formula, symmetry, case, lab value, method, result
Ge1 I2 La2, R3̄m, -, -, r²SCAN+rVV10, isochoric specific heat at 298 K 0.202 J/(g K)
rubidium palladium fluoride (Rb₂PdF₆), Fm3̄m, -, -, r2SCAN, vibrational free energy (50 K) 45 meV/atom; vibrational free energy (100 K) 40 meV/atom; vibrational free energy (200 K) 21 meV/atom; vibrational free energy (298 K) -7 meV/atom; vibrational free energy (600 K) -133 meV/atom; vibrational free energy (1000 K) -357 meV/atom
cubic sodium chlorate, -, -, "electronic permittivity = 2.26 (square of refractive index, labelled sodium D line), refractive index = 1.515", HSE06, electronic permittivity 2.27; refractive index 1.51; birefringence 0.000; reflectance below the gap 0.041; electronic polarisability 4.96 Å³ per formula unit
Ge1 O4 Sn1, Cmmm, mobile holes (h⁺), -, HSE06 + SOC, Seebeck coefficient at 300 K (doping 1e+18 per cm³) 537 μV/K; Seebeck coefficient at 300 K (doping 1e+19 per cm³) 340 μV/K; Seebeck coefficient at 300 K (doping 1e+20 per cm³) 159 μV/K; Seebeck coefficient at 300 K (doping 1e+21 per cm³) 47 μV/K